First-principles data

α-cristobalite SiO2(101) surface with 4.9 single silanols/nm², etch step (*O)3Ti(OH) + HF(g) + H2O(g) → (*O)3TiF + H2O(g) + H2O(g) (HF replacing OH, with H2O as the proton's relay; Ti in place of the reacting Si atom), 1.63 nm² supercell by HSE06-D3(BJ)//r2SCAN+rVV10 -> calculated gap of the thin slab with its surface states (before the step) 6.40 eV, highest occupied level of the slab (before the step, relative to vacuum) -9.17 eV, lowest unoccupied level of the slab (before the step, relative to vacuum) -2.77 eV, calculated gap of the thin slab with its surface states (after the step, with any gaseous product gone) 6.38 eV, highest occupied level of the slab (after the step, with any gaseous product gone, relative to vacuum) -9.16 eV, lowest unoccupied level of the slab (after the step, with any gaseous product gone, relative to vacuum) -2.78 eV